DFT results

| Compound | Case | Theory | Remark | Intrinsic coercive field from the path's steepest slope (forward) [MV/cm] | Intrinsic coercive field from the path's steepest slope (backward) [MV/cm] |
|---|---|---|---|---|---|
| Mg and Ta co-doped wurtzite AlN (8.33% and 4.17% of cation sites, respectively) | fully relaxed, one Al42Mg4Ta2N48 SQS, uniform switching through the layered hexagonal (P6_3/mmc) structure | r²SCAN+rVV10 | this method missed its lab check; real films switch at far lower fields | 24.1 | 24.6 |